crystal; space group; system; theory; remark; result
amorphous oxide with a metal composition of In:Ga:Zn = 2:1:2; -; "In atom (with a share of the trapped electrons; neighbours O at 2.15, 2.18, 2.26, 2.28 and 2.41 Å; nearest metal In at 2.98 Å; 2.29 Å from the defect) at an O vacancy holding one H (charge -1; as H on metal; the missing O was bonded to 3 In and 1 Zn; nearest metals In at 1.8 Å, In at 2.2 Å, Zn at 2.2 Å, In at 2.3 Å and Zn at 3.7 Å)"; r2SCAN ΔSCF; "not checked against measurements; a learned potential made the glass; it may ionize in a larger cell; metals trap two of the electrons, and in HSE06 such forms are almost never as stable as charge +1; without the cell's charged background, about 0.2 eV higher per unit of positive charge"; In 3d binding energy relative to the average for indium in the defect-free film -0.27 eV
aqueous conversion of [Sc(C4H3O6)(H2O)4] (distorted capped trigonal prismatic, singlet, ligand bound by 1 alcohol O and 2 carboxyl O, protonated at alcohol O) to [Sc(C4H4O6)(OH)(H2O)3] (octahedral, singlet, ligand bound by 2 carboxyl O, protonated at alcohol O ×2); -; "balanced by liquid water; ligand, in any protonation state: L-tartrate"; PBE0-D3(BJ)/SMD//B3LYP-D4 with no outer waters; not checked against measurements; Gibbs energy change under standard-state conditions at 25 °C 13.5 kJ mol⁻¹
(-111) HfF4 surface; -; reaction Hf(CH3)3* + F* → Hf vacancy + HfF(CH3)3(g) at a top Hf atom (originally bonded to 6 F), 1.78 nm² cell; RPBE//r2SCAN+rVV10; not checked against measurements; energy required for desorption of the etch product 0.30 eV
the gas-phase dissociation Sn(tBu)(NMe2)2⁺ → Sn(tBu)(NMe2) + NMe2⁺ (rearranged); -; -; ωB97M-V//ωB97X-D3(BJ); not checked against measurements; energy change on dissociation at 0 K 1.00 eV
C-type Y2O3; -; Ca_{Y}-N_{O} pair, charge +1, spin 1/2, on the Y site with 6 O at a mean 2.28 Å, about C1 symmetry, nucleus: N with 1 O at 1.39 Å, 1 Ca at 2.36 Å and 2 Y at 2.45 to 2.61 Å, part of the defect and with the most spin; HSE06; -; integrated p spin density inside the atomic PAW sphere 0.457 electrons
amorphous oxide with a metal composition of In:Ga:Zn = 1:3:6; -; "Ga atom (bonded to 5 O; to 4 O without the defect; 3.37 Å from the defect) at interstitial H (charge -1; as H on metal; nearest metals Zn at 1.7 Å, Ga at 1.9 Å, Ga at 2.8 Å, In at 2.8 Å and Zn at 2.9 Å)"; HSE06 on r2SCAN geometries; "such values missed their lab check; a learned potential made the glass; usually not the lowest form at this charge"; ⁷¹Ga quadrupole coupling constant (C_Q) 19.6 MHz
reaction MoO2(acac)2* → MoO(acac)2* + O* on Mo(110) precovered with 9.1 O per nm²; -; 1.75 nm² cell, acac: acetylacetonate; RPBE//rev-vdW-DF2; the saddle is mainly another motion than the bond's breaking; "activation energy (Ea) relative to the adsorbed reactant state 0.63 eV; energy of the activated complex relative to the reactant in the gas phase -0.69 eV"
α-Al2O3(0001) (hydroxylated, bridging OH: 15.3 nm⁻²); -; "band of the antisymmetric Si-O stretch of O bonded to two Al and Si (mixed with the rock of CH3 bonded to Si; one mode per cell) at the reacting site after the step O-H* + O-SiMe2(NMe2)* → (O)2SiMe2* + HNMe2 (earlier: SiMe2(NMe2)2 binds at O-H and loses NMe2 as HNMe2), 1.4 nm² cell"; rev-vdW-DF2; "such values missed their lab check in r2SCAN+rVV10; the product may have lower forms"; harm. freq. 863 cm^-1
rutile MgF2; P42/mnm; vanadium (V, which isn't a vacancy) on Mg's site; r2SCAN with HSE06 band edges; "less sure for a partly filled d or f shell; an unsure finite-size correction; the host's gap may be too narrow; this method missed its lab check"; "trap level Et − Ev (2+/1+) 2.23 eV; trap depth Ec − Et (2+/1+) 7.24 eV"
Bi3SbTe6; R-3m; K_{i} defect, an ordered alloy; HSE06 + a hydrogenic model with r2SCAN's band mass; "a lower state may be missing; spin-orbit coupling matters here, and is left out; this method missed its lab check"; "trap level Et − Ev (1+/0) 0.72 eV; trap depth Ec − Et (1+/0) 0.00 eV"
amorphous In-Ga-Zn oxide (In:Ga:Zn = 10:1:1); -; "In atom (bonded to 6 O; 3.75 Å from the defect) at an O vacancy (charge +2; the missing O was bonded to 2 In and 1 Ga; nearest metals Ga at 1.3 Å, In at 2.4 Å, In at 2.5 Å, Zn at 2.9 Å and In at 3.3 Å)"; LAK on r2SCAN geometries; "such values missed their lab check, which had only other elements; a learned potential made the glass; includes a lasting rearrangement of the glass; the sign means little, as η is near 1"; ¹¹⁵In quadrupolar coupling constant C_Q -216 MHz
gas-phase reaction Ru(NH2)F4 + NH3 → Ru(NH2)2F3 + HF; -; -; ωB97X-D3(BJ); -; "ΔrS(298 K, 1 bar) -12.7 J/(mol K); ZPE correction to ΔH_rxn -1.6 kJ mol⁻¹"
a-SiO2 terminated by OH at an areal density of 4.1 nm⁻²; -; "band of the Si-O stretch of OH bonded to Si (the lower in wavenumber of 2 such; one mode per cell) at the reacting site before the step O-H* + O-Hf(C5H5)(NMe2)2* → (O)2Hf(C5H5)(NMe2)* + HNMe2 (earlier: HfCp(NMe2)3 binds at O-H and loses NMe2 as HNMe2), 1.5 nm² cell"; rev-vdW-DF2; "not checked against measurements; one small patch, and a learned potential made the glass"; out-of-plane IR intensity per cell 1.2 km/mol
VAl3; I4/mmm; D022 structure, in shear on (001) along [010], other stresses relaxed; r2SCAN; past the first instability in r2SCAN; "stored elastic energy under 24.5% shear deformation 252.9 meV atom⁻¹; stored elastic energy under 26.8% shear deformation 288.6 meV atom⁻¹; stored elastic energy under 28% shear deformation 307.7 meV atom⁻¹; stored elastic energy under 29.8% shear deformation 332.1 meV atom⁻¹"
C diffusion along the Σ7 (0001) twist grain boundary in hcp Ru; -; -; r2SCAN; this method missed its lab check; "energy of substitutional C above the most favourable C configuration there 1.94 eV; energy of interstitial C above the most favourable C configuration there 0.00 eV"
zinc-blende GaAs; F-43m; Ga on As's site next to N on As's site, charge -2, Cs symmetry, local vibrational mode: the highest of 3; r2SCAN; -; "KE(defect N)/KE(mode) 0.94; fraction of the mode's kinetic energy on a Ga atom 2.04 Å from the defect's N atom 0.03; angular deviation from ⟨111⟩ of the motion of the nitrogen atom in the defect 7 deg"
a 2-atom Co cluster on TiN(111), with a full layer of O in the places of the next N, and H on one O in three; -; unreacted with the surface; RPBE; "the same calculation in r2SCAN+rVV10 missed its lab check; rests on an intact structure that is metastable against reacting with the surface; an idealized termination"; energy change on going from the flat-lying to the heaped or upright form -0.01 eV
amorphous oxide with a metal composition of In:Ga:Zn = 2:1:1; -; O atom (neighbours Ga at 1.86 Å (which has 4 O), Zn at 1.92 Å (4 O), In at 2.14 Å (6 O)), defect-free, quenched sample 6, 1 eV broadening, energy scale calibrated to ZnO's measured peak; r2SCAN with half a core hole; "such values missed their lab check; a learned potential made the glass"; "X-ray absorption onset E_onset at the O K edge (0.25 Mb criterion) 531.79 eV; E_centroid (O K-edge XAS, 528–548 eV) 538.78 eV; photon energy of the 1st of 3 absorption maxima at the oxygen K edge 533.4 eV; absorption peak position E_peak at the O K edge (peak 2 of 3) 535.6 eV; E_peak (O K-edge absorption, peak 3 of 3) 537.5 eV"
orthorhombic Sb2S3; -; Sr_{Sb} defect, on the 4c site with 6 S neighbours at a mean 2.84 Å; DD-RSH-CAM; this method missed its lab check; "trap level Et − Ev (1+/1-) 0.50 eV; trap depth Ec − Et (1+/1-) 1.31 eV"
amorphous InZnO_x (In/Zn = 2/1); -; O atom (neighbours Zn at 1.91 Å (which has 4 O), In at 2.09 Å (6 O), In at 2.18 Å (6 O), In at 2.64 Å (5 O)), defect-free, quenched sample 6, 1 eV broadening, energy scale calibrated to ZnO's measured peak; r2SCAN with a full core hole; "not checked against measurements; a learned potential made the glass"; "O K-edge XANES peak height (absolute cross section, peak 1 of 3) 1.03 Mb; X-ray absorption cross-section σ at the 2nd of 3 O K-edge peaks 0.91 Mb; O K-edge XANES peak cross-section (peak 3 of 3) 0.57 Mb"
gas-phase reaction GeCl3OCH3 + CH3OH → GeCl2(OCH3)2 + HCl; -; -; transition-state theory with Eckart tunneling on PW6B95-D3(BJ)//ωB97X-D3(BJ); the same calculation in ωB97M-V missed its lab check on rates; "log₁₀ of the rate coefficient in cm³ molecule⁻¹ s⁻¹ at 100 °C in the high-pressure limit -24.1; log₁₀ of the rate coefficient in cm³ molecule⁻¹ s⁻¹ at 200 °C in the high-pressure limit -22.2; log₁₀ of the rate coefficient in cm³ molecule⁻¹ s⁻¹ at 300 °C in the high-pressure limit -20.9; log₁₀ of the rate coefficient in cm³ molecule⁻¹ s⁻¹ at 400 °C in the high-pressure limit -20.0"
one excess Ti atom in organosilicate low-k dielectric (SiCOH) with 1/4 of bridges as CH2; -; charge 0, mean over cells; r2SCAN; "the glass is a bond-switching model; charge or spin leaves the guest in some cells"; "Bader charge of Ti at the transition state of migration 1.51 e; total magnetic moment at the transition state of migration 2 μ_B; d_min(Ti–X), X = any atom, migration saddle point 1.78 angstrom; strain energy of the glass at the transition state of migration 7.01 eV"
transition state of the gas-phase oxygen transfer IrCl(CO)2 + N2O → IrOCl(CO)2 + N2; -; singlet path; ωB97X-D3(BJ); -; "imag. freq. (abs. value) 674 cm^-1; net Hirshfeld charge on the first reactant moiety -0.04 e"
H interstitial in 3:1:2 (In:W:Zn) amorphous In-W-Zn oxide; -; -; HISS; "a learned potential made the glass; leaves out levels buried in the valence band"; standard deviation among sites of the filled Kohn-Sham level of hydrogen, charge state -1 0.31 eV